silicon titanium oxide glass (Si0.84Ti0.16O2) | r2SCAN+rVV10 (remark: a learned potential made the glass) | volumetric mass density: 2.377 g/cc | modulus of elasticity in tension: 61.9 GPa | average cation coordination: 4.04 | average bond distance: 1.652 Å | formation energy: -3.01 eV atom⁻¹
Si0.878N0.122:H glass (10 at.% H, mass density 2.283 g cm⁻³) | r2SCAN with HSE06's shift (remark: a learned potential made the glass; this method failed a lab check: refractive index) | refractive index at 633 nm: 3.702
InSnGaZnOx glass (In:Sn:Ga:Zn = 48:26:13:13) | DFT (r2SCAN) (remark: a learned potential made the glass) | ε(0): 14.7
amorphous Si89Y11 oxynitride with 12% N | hybrid DFT (HSE06) (remark: a learned potential made the glass) | computed Eg (with band tails): 5.01 eV